Crystal & Case & Method & Remark & Solute energy relative to that at its most favourable site in bulk Cu (negative values indicate a segregation tendency) [eV] \\
\hline
interstitial sulfur impurity in an asymmetric Σ75 coincidence boundary of fcc copper, (3 -4 0)/(2 -11 10), 52.2° & number 3 of 62 candidate sites, most stable first, ranked by a machine-learned force field, solute areal density 1.04 nm⁻² & PBEsol & not checked against measurements & -0.98 \\